Computed values

Se-site-doped ZnSe (F-43m) with 6.9×10²⁰ Cl atoms per cm³ (3.12% of that sublattice), neutral dopants on a regular lattice, r2SCAN cell of the dopant-free crystal, SOC off | LAK on r2SCAN geometries (remark: the same calculation in HSE06 missed its lab check; the sampled k-points may miss some valleys) | Fermi energy measured from the top of the valence band: 3.308 eV | absorption-edge blueshift: 1.109 eV | electron Drude effective mass: 0.417 m_e | unscreened plasma frequency: 1.51 eV